{"formula": "Hf2Sn3S10", "sg": "P-3m1, trigonal", "case": "under +5.4% shear between [11-20] and [0001]", "xc": "MACE-MPA-0+D3(BJ) (machine-learned potential)", "minimum optical phonon frequency ω_min at the Γ point (imaginary modes negative) [1/cm]": 10.18}